Formula; Space group; Case; Theory; Remark; Substitution energy E_sub [eV]
SnGe4Se2Te3; R3m; Bi substituting for Se (site 1 of 2), 1 in 8; SCAN+rVV10; doubtful: it includes the strain energy of another functional's geometry; 1.01
kesterite ZnCu2GeS4; -; Cr_Ge, 1 of 4 replaced; PET-OMat-S+D3(BJ) (machine-learned potential); -; -0.10
Zn2Rh4TiGe; P4/mmm, no. 123; Si_Ge, 1 of 4 replaced; HSE06; -; -0.62
CuAg2; P3m1, no. 156; In_Ag (site 6 of 6), 1 of 24 replaced; MACE-MPA-0 (machine-learned potential); -; -0.21
AgPdF4; C2/c, no. 15; S_F (2-fold site), 1 of 16 replaced; r²SCAN; -; 1.17
Sc6O5; C2/m, no. 12; F_O (site 3 of 3), 1 of 15 replaced; OFR2; doubtful: it includes the strain energy of another functional's geometry; 2.27
AlGa6P2As5; Cm, no. 8; Zn_Ga (site 6 of 6), 1 of 12 replaced; PET-OMAD-S (machine-learned potential); -; 0.62
ordered PtS0.75Se0.75Te0.5; P1, no. 1; Sb_Te (site 1 of 2), 1 of 4 replaced; r²SCAN+D3(BJ); -; 0.21
AlAg4; C2/m, no. 12; Au_Ag, 1 of 24 replaced; SevenNet-0 (machine-learned potential); -; -0.34
NbFeBa2O6; Fm-3m, no. 225; Cl_O, 1 of 24 replaced; r²SCAN+rVV10; "not the ground state; doubtful: the run may have ended in a false, metastable or unconverged electronic or spin state"; 2.73
NbCo2Cu; Fm-3m; Au substituting for Cu, 1 in 8; LAK; doubtful: it includes the strain energy of another functional's geometry; 0.49
AlMn2; I4/mmm, no. 139; Mg_Mn, 1 of 18 replaced; optB88-vdW; doubtful: it includes the strain energy of another functional's geometry; 2.11
Y8CSe3S4; R-3m, no. 166; Lu_Y (next to 3 S and 3 Se), 1 of 16 replaced; PBEsol; -; 0.36
NiB; C2/c, no. 15; Al_B, 1 of 16 replaced; HSE06; -; 1.28
monoclinic ZnAs2; -; Pb_Zn (site 2 of 2), 1 of 8 replaced; LDA; doubtful: it includes the strain energy of another functional's geometry; 1.35
InLiRb2F6; Fm-3m, no. 225; Tl_Rb, 1 of 8 replaced; MS-PBEl; doubtful: it includes the strain energy of another functional's geometry; 2.28
tetragonal zircon VBiO4; I4_1/amd, no. 141; As_Bi, 1 of 6 replaced; HSE06; doubtful: it includes the strain energy of another functional's geometry; 1.26
karrooite (Ti2MgO5); -; Si_O (next to 2 Mg and 2 Ti), 1 of 30 replaced; r²SCAN+rVV10; -; 10.94
NiIrY2; Fm-3m, no. 225; Hf_Y, 1 of 16 replaced; BEEF-vdW; doubtful: it includes the strain energy of another functional's geometry; -0.03
SrAl3Si; I4mm; Zn substituting for Si, 1 in 5; r²SCAN; -; -0.41
full-Heusler HfNi2Sn; Fm-3m; Ti substituting for Hf, 1 in 8; HSE06; -; 0.29
AgC4N3; Ima2, no. 46; Au_Ag, 1 of 6 replaced; rev-vdW-DF2; doubtful: it includes the strain energy of another functional's geometry; 0.59
La2Y2Ge2O; I4/mmm; B substituting for O, 1 in 5; MACE-MPA-0 (machine-learned potential); -; 6.64
AlCuAgSc; F-43m, no. 216; Pb_Al, 1 of 8 replaced; OFR2; doubtful: it includes the strain energy of another functional's geometry; 0.70